According to transition-state theory on rev-vdW-DF2//r2SCAN+rVV10 (no better than guessing on published processes), the initial uptake of tricarbonyl(trimethylenemethane)ruthenium after the inhibitor butylamine (100 Pa; a layer with a one-molecule gap in each cell wherever it stays) on bare TiN(100) versus amorphous SiO2 with 4.1 OH per nm² (precursor at 10 Pa) (remark: this method missed its lab check on sticking probabilities; first steps on ideal surfaces, not a film's selectivity; one patch of a glass that a learned potential made; the reference surface relaxed to a lower form; the slab has a lower form; this approach missed its lab check on selectivity; uptake on TiN(100) is rough) has an orders of magnitude in uptake-rate ratio, TiN(100) over SiO2, at 150 °C of -21.6.
At the r2SCAN+rVV10 level, Si(100)-(2×1) with one F on each dimer atom and adsorbed WCl5 (adsorbed without dissociation, 0.85/nm²) shows a length of the shortest adsorbate-to-surface W-F bond of 2.32 Å and a largest change in d(W–Cl) from the free to the adsorbed molecule of 0.098 Å.
According to r2SCAN with semicore states, an In atom (bonded to 6 O at 2.10 to 2.46 Å) in amorphous In-Ga-Zn oxide (In:Ga:Zn = 1:2:1) (defect-free, quenched sample 4) (remark: such values missed their lab check, which had only other elements; a learned potential made the glass) has a C_Q (e²qQ/h) of ¹¹⁵In of -233 MHz.
At the B3LYP-D4/C-PCM level, the second transition state in the aqueous cleavage of the Si-O bond of Si(OH)2F-OSiH3 (a cluster model of SiO2) by water (helped by NH3) (3 further explicit waters, etchant at 1 mol/L, associative path; at this point: Si-O breaks) shows a length of the Si–O bond to the leaving group of 2.360 Å and an unsigned wavenumber of the imaginary mode of 113 cm⁻¹.
At the DFT (PBEsol) level, the Σ53 (720)[001] symmetric tilt grain boundary in fcc Cu (remark: the same calculation in r2SCAN missed its lab check) shows a GBE (grain boundary energy) of 1.056 J/m^2.
At the RPBE//rev-vdW-DF2 level, the reaction AlH2(N(CH3)3)* → AlH(N(CH3)3)* + H* on Rh(111) shows an activation energy from the adsorbed reactant of 0.05 eV.
At the a mean-field microkinetic model on rev-vdW-DF2 (worse than guessing on published processes) level, the Ni(acac)2/purge/SiH4/purge thermal ALD cycle for NiSi on NiSi(111) (Ni/Si termination) (doses: 10 Pa for 2 s then 100 Pa for 10 s, with 5 s purges, acac: acetylacetonate) (remark: this model missed its lab check; growth from the precursor alone may be false; the model has no sink for the precursor's carbon, so any that stays limits growth; saturation is unsure, as dense layers rebuild the surface; no growth of NiSi, with solid SiO2 favoured; that may be false, as this functional puts deposition too far uphill; not yet steady) shows a net areal density of Ni atoms added per cycle at 100 °C of 0.00 atoms/nm², a net areal density of Si atoms added per cycle at 100 °C of 0.014 atoms/nm², a net areal density of Ni atoms added per cycle at 400 °C of 0.00 atoms/nm² and a net areal density of Si atoms added per cycle at 400 °C of 0.00 atoms/nm².
At the r2SCAN-D4/SMD//B3LYP-D4 level, the aqueous cleavage of the Si-O bond of SiF3-OSi(CH3)3 (a cluster model of a silylated oxide or low-k film) by water (helped by H3PO4) (with 3 extra explicit water molecules and 1 M etchant, via an associative route) (remark: this method missed its lab check; the change with temperature is unreliable) shows a decadic logarithm of the Eyring–Polanyi rate per bond in s⁻¹ at 80 °C with etchant at 1 mol dm⁻³ of 3.1 and a decadic logarithm of the Eyring–Polanyi rate per bond in s⁻¹ at 160 °C with etchant at 1 mol dm⁻³ of 2.9.
At the ωB97M-V//ωB97X-D3(BJ) level, the gas-phase dissociation VCl3(NMe2)⁺ → VCl3 + NMe2⁺ (remark: not checked against measurements; the double hybrid and the other functionals disagree; a ground state's spin is unsure; the ion is taken intact, though it has a lower isomer) shows a dissociation energy at 0 K of 2.77 eV.
At the HSE06-D3(BJ)//r2SCAN+rVV10 level, the reaction [C2H5O]* + Ru(EtCp)2 → EtCp* + [C2H5O]Ru(EtCp) (Ru(EtCp)2 = bis(ethylcyclopentadienyl)ruthenium) at a full inhibitor layer of ethanol (bound by EtOH + OH* → C2H5O* + H2O; 5.4 per nm²) on amorphous Al2O3 film surface with an areal OH density of 7.2/nm² (1.11 nm² supercell) (remark: not checked against measurements; from a constrained structure, not a true saddle; one patch of a glass that a learned potential made; the slab has a lower form) shows a transition-state energy referenced to the reactants at infinite separation of 4.38 eV and an activation barrier from the adsorbed state of 5.13 eV.
At the ωB97X-D3(BJ) level, the product complex for HCl + Si(OCH3)(OSiH3)3 → CH3OH + SiCl(OSiH3)3 in the gas phase (singlet; second reactant: a molecular model of a methoxy group; surface modeled: silica) shows a length of the H–Cl bond that is cleaved in the reaction of 2.59 Å, a hydrogen-chlorine bond order from Mayer analysis for the bond that the reaction breaks of 0.03, a length of the Si–O bond that is cleaved in the reaction of 3.11 Å, a silicon-oxygen bond order from Mayer analysis for the bond that the reaction breaks of 0.00, a hydrogen–oxygen distance for the bond that the reaction forms of 0.97 Å and a MBO of the H–O bond that forms in the reaction of 0.95.
At the r2SCAN+rVV10 level, GaEt3 adsorbed on bare cubic TaN(100), distorted (adsorbed without dissociation, 0.65/nm²) (remark: the thin slab distorts; the surface is metastable, as it has a lower form) shows a net charge of the adsorbed species by Bader partitioning of -0.13 e and a ΔΦ_ads of -0.17 eV.
At the ωB97M-V//ωB97X-D3(BJ) level, gaseous Ru(allyl)2 (name: bis(allyl)ruthenium) (remark: a ground state's spin is unsure) shows a Ru 4d character of the orbital vacated on vertical ionization of 87 %, a C 2p character of the orbital vacated on vertical ionization of 7 % and an RMS radius of the orbital vacated by vertical ionization of 1.3 Å.
At the HSE06 on r2SCAN geometries level, a Zn atom (neighbours O at 1.92, 2.07, 2.10 and 2.22 Å; H at 1.76 Å; nearest metal In at 2.78 Å; 1.64 Å from the defect) at an O vacancy holding one H (charge -1; as H on metal; the missing O was bonded to 3 In and 1 Zn; nearest metals Zn at 1.6 Å, In at 2.1 Å, In at 2.2 Å, In at 3.6 Å and In at 3.7 Å) in amorphous multicomponent oxide with In, Ga and Zn cations in a mole ratio of 4:1:1 (remark: such values missed their lab check; a learned potential made the glass; it may ionize in a larger cell; metals trap two of the electrons, and in HSE06 such forms are almost never as stable as charge +1; includes a lasting rearrangement of the glass) shows a ⁶⁷Zn quadrupole coupling constant (C_Q) of 32.8 MHz and an asymmetry parameter of the nuclear quadrupole interaction of 0.33.
At the transition-state theory on HSE06-D3(BJ)//r2SCAN+rVV10 level, the reaction O-H* + Si3H8 → O-SiH(SiH3)2* + H2 on amorphous SiO2 with 4.1 OH per nm² (1.45 nm² cell, gas at 10 Pa) (remark: not checked against measurements; one patch of a glass that a learned potential made; the slab has a lower form) shows a base-10 logarithm of the product desorption rate constant in s⁻¹ at 250 °C of 12.3.
According to r2SCAN meta-GGA, an interstitial Cu atom in a-SiOₓ (x = 1.5) (q = 0, average of the lowest-energy sites of the cells) (remark: the glass is a bond-switching model) has a total magnetic moment of 1 Bohr magnetons.
According to LAK on r2SCAN geometries, a Ga atom (bonded to 4 O at 1.80 to 1.91 Å) in amorphous multicomponent oxide with In, Ga and Zn cations in a mole ratio of 1:1:2 (quenched structure 4, no defects) (remark: such values missed their lab check; a learned potential made the glass) has a C_Q(⁷¹Ga) of 18.6 MHz.
According to transition-state theory on ωB97M-V//r2SCAN+rVV10, the reaction [C2H3O2]* + Ru(tmm)(CO)3 → [C2H3O2]Ru(tmm)(CO)2* + CO (Ru(tmm)(CO)3 = tricarbonyl(trimethylenemethane)ruthenium) at a full inhibitor layer of acetic acid (bound by AcOH + OH* → C2H3O2* + H2O; 3.9 per nm²), less one molecule per cell, on amorphous Ta2O5 film surface with an areal OH density of 4.7/nm² (surface cell area 1.27 nm², p = 10 Pa) (remark: not checked against measurements; one patch of a glass that a learned potential made; the slab has a lower form; with estimated vibrations) has an Ea,des of the gaseous product at 250 °C (Arrhenius) of 0.15 eV and a base-10 logarithm of the product desorption rate constant in s⁻¹ at 250 °C of 12.8.
According to PBEsol on HSE06 geometries, Si-site Pt (Pt_Si) in β-Si3N4 [P6_3/m] (charge -1, spin 1/2, about C1 symmetry, nucleus: N with 2 Si at 1.71 to 1.72 Å and 1 Pt at 2.04 Å, 2.04 Å from the atom with the most spin) has an isotropic ¹⁴N hfcc of 7.25 MHz, a ¹⁴N anisotropic hyperfine constant b (A∥ = a + 2b) of 1.98 MHz, a ¹⁴N quadrupole coupling constant e²qQ/h of -3.50 MHz and a N↑ − N↓ in the atom's Voronoi cell of 0.039 electrons.
At the TASK on r2SCAN geometries level, germanium (space group Fd-3m) with a substitutional arsenic concentration of 1.4×10²¹ atoms/cm³ (3.12 at.%) (neutral dopants on a regular lattice, r2SCAN cell of the dopant-free crystal, SOC off, L valley used for the CBM) (remark: not checked against measurements) shows a VBM shift upon doping, with host-core alignment of -0.125 eV, an unfolded spectral weight of the valence band maximum of 98 %, an atom-projected weight of As at the valence band edge EV of 2.7 %, a doping-induced conduction band edge shift (aligned at the host cores) of -0.161 eV, a fraction of spectral weight preserved at the conduction band edge of 98 % and an As share of the CB edge of 3.6 %.
According to ωB97M-V/C-PCM//B3LYP-D4, the aqueous cleavage of the Si-N bond of Si(NH2)2F-NHSiH3 (a cluster model of silicon nitride) by water (3 further explicit waters, in pure water, associative path) (remark: this method missed its lab check; the vibrations don't confirm a saddle) has a Gibbs free energy of the fifth transition state (Si–N bond cleavage) relative to the separated reactants at 25 °C of 28.1 kJ/mol.
According to r2SCAN + spin-orbit coupling, AgAuCd2 [Fm-3m] (r2SCAN lattice parameters and atomic positions) (remark: the lattice has imaginary phonons at 295 K in one or more functionals) has a ρλ at constant λ of 9.76 ×10⁻¹⁶ Ω m².
According to harmonic transition-state theory on r2SCAN+rVV10//rev-vdW-DF2, Mo(110): AlH(acac)* -> AlH* + acac* (acac: acetylacetonate) (remark: the same calculation in rev-vdW-DF2 missed its lab check on barriers; DFT didn't follow the whole path) has a log10 of the forward rate constant in s⁻¹ at 200 °C of 3.9, a log10 of the forward rate constant in s⁻¹ at 300 °C of 5.7, a log10 of the forward rate constant in s⁻¹ at 400 °C of 6.9 and a log10 of the backward rate constant in site⁻¹ s⁻¹ at 300 °C and unit coverages of 7.8.
According to optB86b-vdW, a bilayer of H-WSTe (S-W-Te from the bottom) on WSe2 sliding from AbA BaB to AbA CbC stacking (stacking written from the bottom layer up, anion sites capitalized, lattice mismatch fully accommodated by strain) (remark: not checked against measurements; sensitive to the choice of valence shells) has an interlayer binding energy Eb (AbA BaB stacking) of 24.94 meV Å⁻², a barrier height ΔE for sliding out of the AbA BaB registry of 20.67 meV per unit cell, an area-normalised barrier to interlayer sliding from AbA BaB stacking of 2.166 meV Å⁻², an activation energy for interlayer sliding from AbA CbC stacking of 8.36 meV per unit cell and a maximum interlayer shear stress for sliding out of AbA BaB stacking of 488 MPa.
At the HSE06 (relaxed in HSE06) level, the fluorine-on-oxygen substitutional defect in InGaZnO4 (amorphous, low density, 5.53 g/cm³) (O site, original bond lengths Ga–O 1.83 Å, Zn–O 1.98 and 2.49 Å, In–O 2.16 Å, EF at the CBM, referenced to ½F2 and ½O2) (remark: a learned potential made the glass; not checked against measurements; one site in one model; in a larger cell the conduction band may take its electrons) shows an E_f (q = -1) of 0.52 eV.
At the r2SCAN+rVV10 level, one Mo atom on free-standing monolayer 1H-MoSe2 with O in place of one Se of the upper face (at its deepest site) shows a Δz from the sheet mid-plane (positive upward) of -1.51 Å, a Bader charge of Mo of 0.85 e, a local magnetic moment on the Mo atom from Hirshfeld partitioning of 0.00 Bohr magnetons, a total magnetic moment of 0 Bohr magnetons, a d_min(Mo-Mo) of 2.16 Å and a shortest Mo-Se distance of 2.40 Å.
At the r2SCAN+rVV10 level, layered hexagonal (held flat) GaN with Lu on 16.7% of the cation sites (clamped to the wurtzite phase's (0001) plane at -3% biaxial strain, one quasi-random Ga40Lu8N48 cell) (remark: not checked against measurements) shows an energy relative to the wz film of 578.3 meV per formula unit.
At the HSE06-D3//r2SCAN+rVV10 level, AlMe2Cl adsorbed on hydroxylated hexagonal La2O3(0001), with 10.0 OH per nm² (adsorbed without dissociation, 0.83/nm²) (remark: not checked against measurements; one of several forms of this termination; the surface is metastable, as it has a lower form) shows an adsorption energy relative to ½ [AlMe2Cl]2 of -2.31 eV.
According to r2SCAN+rVV10, Ga-site B (B_Ga) in GaSb has a Bader charge of the B atom in charge state 0 of -0.32 e.
At the HSE06 on r2SCAN geometries level, cubic In2O3 (space group Ia-3) in which Hf replaces 3.12% of the In atoms (9.5×10²⁰ cm⁻³) (charge-neutral periodic doping, site bonded to 6 oxygen atoms, cell fixed to the undoped r2SCAN lattice, dopant site symmetry 2, no spin-orbit interaction) (remark: not checked against measurements; another form is close in energy, and other methods may prefer it) shows an EF − EC of 1.192 eV.
At the HSE06 hybrid DFT level, a Si atom (bonded to 3 O at 1.61 to 1.63 Å and 1 Si at 2.33 Å; 3.1 Å from the defect's centre; 0.6 Å into the amorphous SiO2 from the interface) at a Si dangling bond (backed by three O) (charge 0; spin moment 1 μB; 2.6 Å into the amorphous SiO2 from the interface) in a stack of SiO2 on Si(001) (model 2) (remark: one small model of the interface) shows a silicon partial atomic charge (IAO scheme, ground state) of 1.46 e.
At the r2SCAN meta-GGA level, the Σ9 (114)[1-10] symmetric tilt boundary in fcc Ag (remark: not checked against measurements; a lower structure may exist; may depend on the cell's size) shows a work of separation from the relaxed surface energies of the pristine crystal of 1.80 J/m^2.